formula  space group  system  theory  result
Ta₂Nb₃N₅(010) surface  No. 38  22.2 Å slab  DFT-PBE  avg. NN distance rNN 2.199 angstrom; film thickness (nucleus to nucleus) 20.51 angstrom; shortest interatomic distance d_min 2.054 angstrom
In  -  (001) film, about 11 Å thick, with Al for the outermost In  DFT-PBEsol  avg. NN distance rNN 3.124 angstrom; distance between the outermost atomic planes 8.637 angstrom; substituent–host nearest-neighbor distance in the film 3.065 angstrom
zinc-blende ZnTe(110) surface  -  13.1 Å slab  DFT-PBE  avg. NN distance rNN 2.638 angstrom; film thickness (nucleus to nucleus) 11.31 angstrom; shortest interatomic distance d_min 2.614 angstrom
Ga₂CS(112̄0) surface  No. 160  3.5 Å slab  DFT-PBE  avg. NN distance rNN 2.037 angstrom; film thickness (nucleus to nucleus) 2.003 angstrom; shortest interatomic distance d_min 1.938 angstrom